DFT results

formula; space group; functional; result
Cd(C2H6OS)2(SCN)2; P-1; r²SCAN+rVV10; "average net Bader charge per N atom -1.40 e; average net Bader charge per H atom 0.09 e; average net Bader charge per Cd atom 1.32 e; average net Bader charge per C atom 0.04 e; average net Bader charge per O atom -1.33 e; average net Bader charge per S atom 0.71 e"
ordered Hf0.5Zr1.5Ir; Pmc2_1; DFT-r2SCAN; "average net Bader charge per Hf atom 1.45 e; average net Bader charge per Zr atom 1.46 e; average net Bader charge per Ir atom -2.92 e"
Mg8Ir; I4/mmm; DFT-r2SCAN; average net Bader charge per Ir atom -6.14 e
Li3ScPu2Te6; C2/m; r²SCAN+rVV10; "average net Bader charge per Li atom 0.90 e; average net Bader charge per Sc atom 1.71 e; average net Bader charge per Pu atom 1.59 e; average net Bader charge per Te atom -1.27 e"
Sr3Ag7Sb4; C2/m; DFT-r2SCAN; "average net Bader charge per Sr atom 1.41 e; average net Bader charge per Ag atom -0.20 e; average net Bader charge per Sb atom -0.71 e"
K2AcIO6; Fm-3m; DFT-r2SCAN; "average net Bader charge per K atom 0.86 e; average net Bader charge per Ac atom 2.33 e; average net Bader charge per I atom 3.67 e; average net Bader charge per O atom -1.29 e"
WFe2Ni; I-4m2; DFT-r2SCAN; "average net Bader charge per W atom 0.47 e; average net Bader charge per Fe atom 0.00 e; average net Bader charge per Ni atom -0.47 e"
Ca2CeThN4; P2/m; DFT-r2SCAN; "average net Bader charge per Ca atom 1.47 e; average net Bader charge per Ce atom 1.98 e; average net Bader charge per Th atom 2.32 e; average net Bader charge per N atom -1.81 e"